With MVS, we obtain for a (010)-oriented Bi3AsTe3 surface in #11 (10.8 Å thick film) a work function of 4.64 eV. Calculations on a (110)-oriented intermetallic NaBaHgBi surface in #216 (8.5 Å thick film) with DFT (r2SCAN) yield an electron affinity of 3.01 eV. Calculations on intermetallic Pd5In6 in #12 with r2SCAN+D3(BJ)-ATM yield a density of states within about 0.4 eV of the Fermi level of 0.322 states/eV per atom. With hybrid DFT (HSE06), we obtain for a (010) thin film of copper indium sulfide (CuInS2) (thickness: approx. 8 Å, indexing: ordered cell, substitution: Te for outermost S) a computed smallest direct gap of 1.947 eV. Calculations on InGa5Te3Se3 in Cm with r2SCAN+D3(BJ) yield a formation energy of -0.52 eV per atom. Calculations on a neutral Ga_Sb center (site 2 of 7) in gallium aluminum antimonide (Ga6AlSb7) in #1 (vs. pure elements, 28 atoms/cell) with r2SCAN+SOC (remark: doubtful: it includes the strain energy of another functional's geometry) yield a formation energy of 1.45 eV. Calculations on a (110)-oriented intermetallic Mn2ZnGa surface in #225 (4.1 Å thick film) with DFT (PBEsol) (remark: doubtful) yield a spin polarisation near the Fermi level of -58.78 %. With DFT (r2SCAN), we obtain for PbZn2CdSSe3 in #25 a hole mass (harmonic mean over directions) of 0.688 m_e.